| Compound | System | Theory | Remark | κL reduction at 300 K [%] | Additional thermal resistivity at 300 K [m K/kW] |
|---|---|---|---|---|---|
| monoclinic gallium sesquioxide | Zn at an interstitial site, charge +2, no free-carrier scattering, 1e20 defects/cm³, averaged over directions | PBEsol (partly with r2SCAN force constants) + T-matrix and Boltzmann transport | the same calculation in r2SCAN missed its lab check on dopants that give free carriers; the defect's scattering is probably a little low; probably a little high, from the phonon mesh | 28 | 23 |